Relaxed structures from a DFT study of As on Ga's site at the Ga core of the Lomer edge dislocation in GaP (F-43m)

They can include metastable forms and reference structures, such as a clean host or a free molecule. Learned potentials proposed many of the starting structures, and made any amorphous part.

The defect in the dipole's cell (AsGa279P280, charge +2), relaxed in r2SCAN:
560
Lattice="19.1433 -19.3605 -1.9294 19.1434 19.3605 1.9258 0 0 15.4207" pbc="T T T"
Ga 19.153 -17.301 -0.001
P 17.354 -15.864 -0.001
P 21.166 -15.913 -0.001
Ga 19.647 -11.766 0
Ga 23.477 -11.794 0.003
Ga 15.904 -11.668 0
Ga 12.144 -11.505 0
P 21.581 -10.382 0.002
P 25.472 -10.442 0.007
P 14.073 -10.255 0
P 17.812 -10.329 0
P 10.206 -10.249 0
Ga 8.277 -6.43 0
Ga 12.138 -6.437 0
Ga 15.891 -6.315 0
Ga 19.618 -6.236 0.001
Ga 23.466 -6.215 0
Ga 27.389 -6.138 -0.003
Ga 31.322 -6.14 -0.004
P 10.211 -5.191 0.002
P 6.461 -5.012 -0.003
P 13.96 -5.023 0.001
P 17.682 -4.856 0.004
P 21.487 -4.835 0
P 25.369 -4.779 -0.002
P 33.342 -4.781 -0.004
P 29.356 -4.667 -0.003
Ga 8.422 -1.363 -0.011
Ga 12.029 -1.391 -0.036
Ga 15.305 -0.879 0.006
Ga 5.217 -0.797 0.001
Ga 1.425 -0.721 0.001
Ga 19.036 -0.743 0.003
Ga 22.876 -0.681 -0.001
Ga 35.85 -0.676 -0.003
Ga 26.804 -0.582 -0.002
Ga 31.914 -0.58 -0.003
P 18.773 -18.646 1.926
Ga 17.576 -14.505 1.926
Ga 21.386 -14.546 1.927
P 23.396 -13.198 1.925
P 19.533 -13.134 1.926
P 15.831 -12.989 1.927
Ga 10.206 -8.965 1.928
Ga 14.072 -8.97 1.93
Ga 17.826 -8.995 1.928
Ga 21.602 -8.999 1.929
Ga 25.482 -9.021 1.932
P 8.272 -7.699 1.933
P 12.143 -7.704 1.933
P 15.946 -7.621 1.929
P 19.695 -7.593 1.93
P 23.532 -7.612 1.93
P 27.423 -7.574 1.925
Ga 10.214 -3.907 1.898
Ga 6.535 -3.725 1.935
Ga 13.881 -3.73 1.934
Ga 17.519 -3.515 1.939
Ga 21.319 -3.465 1.929
Ga 25.245 -3.383 1.926
Ga 33.471 -3.383 1.925
Ga 29.359 -3.235 1.925
P 4.893 -2.127 1.937
P 19.32 -2.079 1.935
P 23.17 -2.04 1.928
P 35.545 -2.038 1.925
P 27.167 -1.934 1.926
P 31.547 -1.933 1.925
Ga 3.865 2.023 1.934
Ga 16.561 2.008 1.933
Ga 20.414 2.055 1.927
Ga 24.189 2.116 1.926
Ga 34.519 2.118 1.924
Ga 27.704 2.575 1.925
Ga 31.002 2.575 1.926
P 10.185 3.001 1.907
P 5.974 3.342 1.925
P 14.438 3.329 1.925
P 18.393 3.441 1.926
P 22.208 3.496 1.927
P 25.764 3.776 1.926
P 32.941 3.775 1.925
P 29.352 4.123 1.925
Ga 8.238 7.439 1.935
Ga 12.133 7.384 1.903
Ga 16.058 7.542 1.919
Ga 19.906 7.591 1.926
Ga 23.652 7.694 1.926
Ga 27.411 7.856 1.926
P 10.202 8.866 1.922
P 14.055 8.879 1.917
P 17.96 8.959 1.921
P 21.74 9.029 1.926
P 25.483 9.107 1.926
Ga 16.099 13.139 1.925
Ga 19.951 13.131 1.925
Ga 23.674 13.054 1.924
P 18.078 14.526 1.925
P 21.889 14.519 1.925
P 8.465 -2.44 1.991
P 11.961 -2.423 1.986
P 15.547 -2.158 1.959
Ga 7.847 1.856 1.957
Ga 12.536 1.893 1.951
P 13.007 0.533 3.847
Ga 14.066 10.317 3.849
Ga 19.158 -17.3 3.854
P 17.357 -15.865 3.853
P 21.171 -15.914 3.853
Ga 19.652 -11.768 3.854
Ga 23.49 -11.804 3.853
Ga 15.906 -11.668 3.855
Ga 12.144 -11.504 3.855
P 25.49 -10.46 3.853
P 21.591 -10.389 3.853
P 14.074 -10.256 3.858
P 17.815 -10.331 3.855
P 10.206 -10.247 3.857
Ga 8.297 -6.403 3.854
Ga 12.118 -6.411 3.856
Ga 15.881 -6.308 3.854
Ga 19.611 -6.231 3.858
Ga 23.46 -6.209 3.854
Ga 27.39 -6.138 3.853
Ga 31.323 -6.141 3.852
P 10.212 -5.137 3.854
P 6.458 -5.017 3.865
P 13.954 -5.019 3.865
P 17.674 -4.852 3.866
P 21.481 -4.831 3.856
P 25.368 -4.779 3.853
P 33.342 -4.782 3.852
P 29.356 -4.667 3.852
Ga 8.988 -1.131 3.907
Ga 11.407 -1.123 3.908
Ga 5.292 -0.783 3.866
Ga 15.119 -0.782 3.864
Ga 1.446 -0.716 3.857
Ga 18.975 -0.72 3.856
Ga 22.853 -0.676 3.853
Ga 35.858 -0.674 3.852
Ga 26.796 -0.581 3.853
Ga 31.915 -0.58 3.852
P 7.395 0.531 3.865
P 3.497 0.674 3.857
P 16.917 0.667 3.857
P 20.79 0.712 3.854
P 24.67 0.785 3.854
P 34.038 0.785 3.852
P 28.233 1.295 3.852
P 30.472 1.294 3.852
Ga 10.2 4.461 3.856
Ga 6.142 4.726 3.856
Ga 14.262 4.723 3.858
Ga 18.172 4.81 3.855
Ga 21.984 4.856 3.854
Ga 25.663 5.096 3.853
Ga 33.04 5.095 3.853
Ga 29.351 5.368 3.853
P 8.239 5.972 3.852
P 12.164 5.96 3.851
P 16.156 6.152 3.851
P 20.023 6.223 3.853
P 23.728 6.373 3.854
P 27.42 6.577 3.854
P 31.282 6.577 3.853
Ga 10.21 10.313 3.851
Ga 17.952 10.351 3.851
Ga 21.731 10.367 3.853
Ga 25.485 10.394 3.856
P 16.02 11.732 3.851
P 23.611 11.743 3.853
P 12.14 11.782 3.852
P 19.86 11.763 3.852
Ga 18.254 15.898 3.855
Ga 22.063 15.866 3.858
P 20.254 17.292 3.856
P 18.774 -18.647 5.78
Ga 17.576 -14.506 5.781
Ga 21.385 -14.547 5.78
P 23.395 -13.198 5.78
P 19.533 -13.135 5.78
P 15.831 -12.99 5.781
Ga 10.205 -8.956 5.783
Ga 14.064 -8.961 5.782
Ga 17.821 -8.991 5.78
Ga 21.602 -9 5.777
Ga 25.481 -9.021 5.774
P 8.279 -7.682 5.787
P 12.137 -7.69 5.785
P 15.941 -7.616 5.783
P 19.694 -7.596 5.78
P 23.531 -7.613 5.776
P 27.422 -7.574 5.78
Ga 10.209 -3.862 5.791
Ga 6.564 -3.699 5.789
Ga 13.846 -3.7 5.787
Ga 17.485 -3.483 5.783
Ga 21.305 -3.457 5.781
Ga 25.239 -3.38 5.78
Ga 33.472 -3.382 5.78
Ga 29.357 -3.234 5.78
P 8.448 -2.418 5.794
P 11.968 -2.411 5.79
P 4.9 -2.124 5.786
P 15.509 -2.123 5.784
P 19.301 -2.067 5.781
P 23.16 -2.037 5.78
P 35.547 -2.037 5.779
P 27.163 -1.933 5.78
P 31.548 -1.933 5.779
Ga 7.845 1.853 5.795
Ga 12.549 1.862 5.795
Ga 3.87 2.021 5.785
Ga 16.542 2.021 5.783
Ga 20.404 2.059 5.781
Ga 24.184 2.118 5.781
Ga 34.522 2.118 5.779
Ga 27.703 2.575 5.78
Ga 31.001 2.574 5.78
P 10.2 2.99 5.785
P 5.976 3.34 5.783
P 14.432 3.332 5.781
P 18.386 3.442 5.781
P 22.203 3.495 5.781
P 25.762 3.774 5.78
P 32.942 3.774 5.78
P 29.352 4.122 5.78
Ga 8.265 7.412 5.784
Ga 12.142 7.409 5.784
Ga 16.065 7.55 5.781
Ga 19.907 7.591 5.781
Ga 23.653 7.696 5.782
Ga 27.413 7.857 5.781
P 10.206 8.871 5.782
P 14.064 8.889 5.781
P 17.965 8.965 5.781
P 21.742 9.03 5.781
P 25.484 9.109 5.785
Ga 16.097 13.136 5.782
Ga 19.95 13.129 5.782
Ga 23.675 13.054 5.781
P 18.077 14.523 5.782
P 21.887 14.515 5.784
Ga 19.153 -17.301 7.708
P 17.353 -15.865 7.708
P 21.164 -15.914 7.707
Ga 19.645 -11.766 7.705
Ga 23.477 -11.795 7.701
Ga 15.901 -11.666 7.707
Ga 12.142 -11.504 7.708
P 21.581 -10.384 7.703
P 25.471 -10.442 7.698
P 14.071 -10.253 7.707
P 17.81 -10.329 7.706
P 10.206 -10.247 7.708
Ga 8.299 -6.392 7.716
Ga 12.118 -6.401 7.712
Ga 15.875 -6.301 7.709
Ga 19.609 -6.23 7.703
Ga 23.462 -6.214 7.704
Ga 27.387 -6.137 7.706
Ga 31.322 -6.139 7.708
P 10.214 -5.13 7.724
P 6.463 -5.004 7.718
P 13.954 -5.01 7.712
P 17.673 -4.849 7.699
P 21.482 -4.834 7.704
P 25.366 -4.779 7.706
P 33.342 -4.781 7.707
P 29.355 -4.667 7.707
Ga 8.99 -1.16 7.715
Ga 11.412 -1.158 7.712
Ga 5.302 -0.779 7.71
Ga 15.109 -0.779 7.709
Ga 1.45 -0.715 7.709
Ga 18.972 -0.718 7.707
Ga 22.852 -0.675 7.708
Ga 35.859 -0.674 7.706
Ga 26.795 -0.581 7.707
Ga 31.916 -0.58 7.707
P 7.406 0.525 7.711
P 12.996 0.527 7.727
P 3.5 0.672 7.71
P 16.915 0.666 7.704
P 20.789 0.712 7.707
P 24.67 0.785 7.707
P 34.038 0.785 7.706
P 28.233 1.295 7.707
P 30.472 1.294 7.707
Ga 10.199 4.453 7.723
Ga 6.14 4.724 7.712
Ga 14.264 4.721 7.706
Ga 18.172 4.81 7.708
Ga 21.984 4.855 7.708
Ga 25.663 5.095 7.707
Ga 33.039 5.094 7.707
Ga 29.351 5.367 7.708
P 8.239 5.969 7.714
P 12.163 5.958 7.713
P 16.157 6.152 7.71
P 20.023 6.223 7.708
P 23.727 6.372 7.708
P 27.42 6.576 7.708
P 31.281 6.576 7.707
Ga 10.21 10.313 7.713
Ga 14.067 10.317 7.714
Ga 17.953 10.352 7.711
Ga 21.735 10.369 7.709
Ga 25.494 10.407 7.709
P 16.02 11.732 7.711
P 23.614 11.747 7.712
P 12.14 11.782 7.71
P 19.862 11.763 7.71
Ga 18.257 15.9 7.709
Ga 22.073 15.875 7.71
P 20.258 17.294 7.709
P 18.762 -18.649 9.634
Ga 17.565 -14.505 9.635
Ga 21.364 -14.544 9.633
P 23.364 -13.183 9.628
P 19.518 -13.129 9.633
P 15.824 -12.987 9.634
Ga 10.206 -8.961 9.636
Ga 14.067 -8.965 9.635
Ga 17.825 -8.995 9.634
Ga 21.601 -9 9.632
Ga 25.48 -9.022 9.632
P 8.275 -7.694 9.634
P 12.139 -7.698 9.633
P 15.945 -7.622 9.631
P 19.694 -7.595 9.63
P 23.53 -7.613 9.633
P 27.419 -7.573 9.634
Ga 10.219 -3.838 9.65
Ga 6.574 -3.685 9.641
Ga 13.85 -3.697 9.635
Ga 17.511 -3.504 9.624
Ga 21.318 -3.465 9.631
Ga 25.244 -3.382 9.633
Ga 33.472 -3.382 9.634
Ga 29.358 -3.234 9.634
P 15.543 -2.151 9.61
P 4.899 -2.121 9.635
P 19.32 -2.078 9.626
P 23.169 -2.04 9.633
P 35.546 -2.038 9.633
P 27.166 -1.934 9.634
P 31.547 -1.933 9.634
Ga 7.831 1.846 9.636
Ga 12.554 1.877 9.646
Ga 3.862 2.02 9.636
Ga 16.563 2.008 9.63
Ga 20.414 2.055 9.635
Ga 24.189 2.116 9.635
Ga 34.519 2.118 9.634
Ga 27.704 2.574 9.635
Ga 31.001 2.575 9.634
P 5.965 3.34 9.638
P 14.445 3.326 9.633
P 18.396 3.44 9.635
P 22.208 3.495 9.635
P 25.764 3.775 9.635
P 32.941 3.775 9.634
P 29.352 4.122 9.635
Ga 8.237 7.439 9.628
Ga 16.059 7.543 9.642
Ga 19.907 7.591 9.635
Ga 23.654 7.698 9.634
Ga 27.412 7.858 9.634
P 10.202 8.865 9.641
P 14.055 8.879 9.644
P 17.961 8.96 9.64
P 21.742 9.03 9.635
P 25.485 9.111 9.634
Ga 16.1 13.14 9.637
Ga 19.955 13.134 9.636
Ga 23.685 13.064 9.639
P 18.079 14.526 9.636
P 21.891 14.519 9.636
P 8.458 -2.393 9.653
P 11.984 -2.381 9.65
P 10.185 2.99 9.662
Ga 12.134 7.384 9.658
P 13.963 -5.031 11.546
Ga 8.993 -1.082 11.538
Ga 15.23 -0.847 11.543
P 16.987 0.643 11.544
P 8.179 6.012 11.545
Ga 19.121 -17.301 11.562
P 17.332 -15.862 11.563
P 21.107 -15.905 11.563
Ga 19.645 -11.767 11.563
Ga 23.476 -11.798 11.562
Ga 15.903 -11.668 11.563
Ga 12.143 -11.505 11.564
P 21.581 -10.383 11.562
P 25.472 -10.447 11.562
P 14.073 -10.256 11.562
P 17.811 -10.329 11.563
P 10.206 -10.248 11.563
Ga 8.293 -6.412 11.561
Ga 12.123 -6.419 11.561
Ga 15.891 -6.317 11.56
Ga 19.618 -6.236 11.559
Ga 23.465 -6.215 11.561
Ga 27.388 -6.137 11.562
Ga 31.322 -6.139 11.562
P 10.212 -5.153 11.557
P 6.46 -5.017 11.554
P 17.683 -4.858 11.552
P 21.487 -4.836 11.56
P 25.369 -4.779 11.561
P 33.342 -4.78 11.562
P 29.356 -4.666 11.562
Ga 11.428 -1.094 11.55
Ga 5.286 -0.772 11.551
Ga 1.438 -0.716 11.561
Ga 19.021 -0.739 11.555
Ga 22.871 -0.681 11.561
Ga 35.853 -0.675 11.56
Ga 26.802 -0.582 11.562
Ga 31.914 -0.58 11.562
P 7.36 0.548 11.575
P 13.163 0.473 11.565
P 3.477 0.67 11.562
P 20.821 0.706 11.559
P 24.684 0.783 11.562
P 34.033 0.784 11.561
P 28.236 1.295 11.562
P 30.474 1.295 11.562
Ga 10.062 4.454 11.608
Ga 6.096 4.739 11.559
Ga 14.258 4.7 11.556
Ga 18.183 4.804 11.562
Ga 21.989 4.855 11.562
Ga 25.664 5.096 11.562
Ga 33.035 5.095 11.562
Ga 29.35 5.368 11.562
P 12.127 5.912 11.588
P 16.153 6.137 11.575
P 20.027 6.225 11.562
P 23.73 6.374 11.561
P 27.42 6.578 11.562
P 31.279 6.578 11.561
Ga 10.205 10.314 11.565
Ga 14.067 10.321 11.566
Ga 17.954 10.354 11.564
Ga 21.733 10.368 11.563
Ga 25.489 10.399 11.562
P 16.021 11.735 11.564
P 23.612 11.743 11.562
P 12.138 11.783 11.565
P 19.862 11.765 11.563
Ga 18.257 15.901 11.562
Ga 22.074 15.877 11.561
P 20.256 17.293 11.561
P 11.965 -2.472 13.405
P 8.476 -2.445 13.418
Ga 7.694 1.975 13.45
P 18.758 -18.646 13.493
Ga 17.566 -14.505 13.491
Ga 21.365 -14.544 13.492
P 23.366 -13.184 13.497
P 19.519 -13.129 13.493
P 15.825 -12.987 13.492
Ga 10.206 -8.966 13.492
Ga 14.073 -8.971 13.49
Ga 17.827 -8.996 13.492
Ga 21.602 -9 13.491
Ga 25.481 -9.022 13.492
P 8.272 -7.7 13.488
P 12.143 -7.705 13.488
P 15.947 -7.621 13.491
P 19.695 -7.594 13.491
P 23.531 -7.613 13.491
P 27.42 -7.573 13.49
Ga 10.207 -3.932 13.512
Ga 13.898 -3.751 13.477
Ga 6.536 -3.721 13.48
Ga 17.534 -3.526 13.485
Ga 21.326 -3.469 13.49
Ga 25.248 -3.384 13.49
Ga 33.471 -3.382 13.49
Ga 29.359 -3.234 13.49
P 15.564 -2.177 13.478
P 4.896 -2.123 13.481
P 19.33 -2.083 13.489
P 23.175 -2.041 13.49
P 35.545 -2.037 13.489
P 27.17 -1.934 13.49
P 31.547 -1.933 13.49
As 12.791 1.823 13.472
Ga 3.788 2.032 13.483
Ga 16.707 1.964 13.481
Ga 20.461 2.048 13.489
Ga 24.207 2.115 13.491
Ga 34.507 2.117 13.489
Ga 27.71 2.574 13.49
Ga 30.999 2.575 13.49
P 9.828 3.033 13.488
P 14.651 3.268 13.484
P 5.816 3.372 13.49
P 18.471 3.447 13.491
P 22.237 3.499 13.49
P 25.774 3.778 13.49
P 32.935 3.777 13.49
P 29.354 4.125 13.49
Ga 8.238 7.429 13.489
Ga 12.135 7.392 13.489
Ga 16.06 7.551 13.491
Ga 19.906 7.59 13.491
Ga 23.652 7.694 13.49
Ga 27.412 7.856 13.49
P 10.199 8.866 13.491
P 14.056 8.884 13.491
P 17.963 8.962 13.491
P 21.741 9.028 13.491
P 25.483 9.106 13.489
Ga 16.099 13.141 13.491
Ga 19.952 13.133 13.49
Ga 23.676 13.055 13.49
P 18.079 14.526 13.49
P 21.889 14.518 13.487
P 13.234 0.533 15.416
P 7.331 0.607 15.402
P 3.458 0.685 15.42
P 17.01 0.655 15.433
P 20.828 0.709 15.422
P 24.686 0.784 15.42
P 34.032 0.785 15.418
P 28.237 1.295 15.418
P 30.474 1.295 15.418
Ga 10.061 4.457 15.364
Ga 6.1 4.739 15.42
Ga 14.255 4.698 15.415
Ga 18.181 4.804 15.419
Ga 21.988 4.854 15.419
Ga 25.664 5.095 15.418
Ga 33.036 5.095 15.418
Ga 29.35 5.368 15.418
P 12.126 5.912 15.392
P 8.18 6.013 15.437
P 16.151 6.135 15.407
P 20.026 6.224 15.42
P 23.729 6.373 15.419
P 27.42 6.578 15.419
P 31.279 6.578 15.418
Ga 10.205 10.314 15.417
Ga 14.067 10.32 15.417
Ga 17.953 10.354 15.418
Ga 21.731 10.366 15.419
Ga 25.486 10.394 15.417
P 16.021 11.735 15.418
P 23.612 11.742 15.418
P 12.138 11.783 15.418
P 19.862 11.765 15.418
Ga 18.255 15.9 15.418
Ga 22.066 15.87 15.415
P 20.255 17.293 15.417
